PET-OMAD-S (machine-learned potential) run on HgZnSiSe2S2 (space group C2), 1:1 superlattice finished: Debye temperature ΘD from the average sound velocity = 229.3 K
GGA-PBEsol run on Ca3La3Pb2 (space group R-3m), 1:1 superlattice finished: Debye temperature ΘD from the average sound velocity = 206.2 K
PET-MAD-S 1.6 (machine-learned potential) run on Cs2LiBi (space group Cmcm) finished: Debye temperature ΘD from the average sound velocity = 108.8 K
PET-OMat-S (machine-learned potential) run on Ni2SeS (space group P-6m2), 1:1 superlattice finished: Debye temperature ΘD from the average sound velocity = 219.3 K
SevenNet-l3i5+D3(BJ) (machine-learned potential) run on HfZrTiSnO8 (space group P2), 1:1 superlattice finished: Debye temperature ΘD from the average sound velocity = 375.3 K
PET-MAD-S 1.6 (machine-learned potential) run on Ga3AlSb2As2 (space group Pmm2), 2 + 2 superlattice finished: Debye temperature ΘD from the average sound velocity = 294.2 K
MACE-MPA-0 (machine-learned potential) run on TaNbRe2 (space group C2/m) finished: Debye temperature ΘD from the average sound velocity = 360.6 K
r²SCAN run on HfScN2 (space group P4/mmm), 1:1 superlattice finished: Debye temperature ΘD from the average sound velocity = 664.8 K